Q: What does PBE0@PBE give for ordered CdTe0.25S0.75 in P-43m?
A: The theoretical bandgap is 2.3 eV.